CdTe (space group F-43m) (compressive loading in the [111] direction, uniaxial stress state) was studied in r²SCAN, where its strain energy (at 24% compressive strain) equals 295.2 meV/atom. Within r²SCAN, Rh2Si (space group Pnma) (Co2Si-type structure, axes b < a < c, in shear on (010) along [100], other stresses relaxed) is found to have a strain energy (at 15.8% shear strain) of 113.7 meV/atom and a strain energy (at 17.5% shear strain) of 131.6 meV/atom. Within r²SCAN, an ordered alloy with niobium at a site fraction x = 1/16 on the tungsten sublattice of W (space group Im-3m) (W15Nb cell in Pm-3m, no net charge, uniaxial-stress tension in [100], other stress components zero) is found to have a strain energy (at 1% tensile strain) of 2.2 meV/atom, a strain energy (at 2.5% tensile strain) of 13.3 meV/atom, a strain energy (at 5% tensile strain) of 49.1 meV/atom, a strain energy (at 7.5% tensile strain) of 102.0 meV/atom, a strain energy (at 10% tensile strain) of 167.1 meV/atom and a strain energy (at 12.5% tensile strain) of 238.2 meV/atom. Within r²SCAN, ZnSe (space group F-43m) (under (111)[11-2] shear, all other stress components relaxed) is found to have a strain energy (at 1.4% shear strain) of 0.3 meV/atom, a strain energy (at 3.5% shear strain) of 1.9 meV/atom, a strain energy (at 7% shear strain) of 7.4 meV/atom, a strain energy (at 10.5% shear strain) of 16.0 meV/atom, a strain energy (at 14% shear strain) of 27.4 meV/atom and a strain energy (at 17.5% shear strain) of 41.1 meV/atom.